DFT results

| crystal | symmetry | case | theory | remark | total spin moment per cell [Bohr magnetons] | largest on-site spin moment [Bohr magnetons] |
|---|---|---|---|---|---|---|
| GeC | - | neutral Ge vacancy (VGe) in a sheet, 32-atom cell | DFT-LDA | - | 3.995 | 0.469 |
| Sc2InAlO6 | R3 | Sn substituting for Sc (site 2 of 2), 1 in 8 | PBEsol+U | - | 0.924 | 0.278 |
| triclinic SiGe<sub>2</sub>N<sub>4</sub> | P1 | substitutional Al on the Ge site (AlGe) (site 6 of 8), 1 in 8 | DFT (PBE) | doubtful: the moment doesn't fit the electron count, so bands are partly filled on this k-mesh | 0.501 | 0.114 |
| trigonal MoWSe<sub>4</sub> (molybdenum tungsten selenide) | P-3m1 | substitutional Sb on the Mo site (SbMo), 25% Sb | PBE+D3(BJ) | doubtful | 0.080 | 0.021 |
| orthorhombic Hf<sub>3</sub>TiO<sub>8</sub> (hafnium titanium oxide) | Fmm2 | substitutional Bi on the Hf site (BiHf) (8-fold site), 1 in 6 | vdW-DF-cx | doubtful: the moment doesn't fit the electron count, so bands are partly filled on this k-mesh | 0.551 | 0.087 |
| wurtzite InN | P63mc | Pb substituting for In, 25% Pb | DFT (PBEsol) | doubtful | 0.084 | 0.034 |
| Al3GaO6 | Cm | neutral Al vacancy (site 2 of 3), 30-atom cell | DFT (PBE) | - | 3 | 0.633 |
| kalsilite (KAlSiO4) | P63 | Sb substituting for Si, 1 in 6 | WC | - | 1 | 0.156 |
| L-SbOF | - | neutral F vacancy (VF), 24-atom cell | PBEsol+D3(BJ) | - | 0.999 | 0.288 |
| trigonal In<sub>3</sub>As<sub>2</sub>Sb | P3m1 | neutral Sb vacancy (VSb), 24-atom cell | DFT (PBEsol) | doubtful: the moment doesn't fit the electron count, so bands are partly filled on this k-mesh | 0.539 | 0.051 |
| beta-Si3N4 | P63/m | S substituting for N (site 1 of 2), 1 in 16 | DFT (PBE) | doubtful | 0.159 | 0.010 |
| Ge3Si3N8 | R3 | Bi substituting for Si, 1 in 6 | PBE0 | doubtful | 0.500 | 0.115 |
| Ga4TeSSe2 | P3m1 | Br_S defect, 1 in 4 | DFT-LDA | doubtful | 0.001 | 0.000 |
| rhombohedral LiAsF<sub>6</sub> | R-3 | substitutional Sn on the As site (SnAs), 1 in 4 | DFT (PBEsol) | - | 1 | 0.112 |
| tetragonal Cu<sub>4</sub>NH | P-42m | neutral H vacancy (VH), under +1.2% of biaxial strain in the (001) plane, 24-atom cell | DFT (PBEsol) | doubtful | 0.137 | 0.010 |
| rhombohedral Mg<sub>2</sub>TiSiO<sub>6</sub> | R3 | substitutional B on the Si site (BSi), 1 in 4 | DFT (PBEsol) | - | 1 | 0.097 |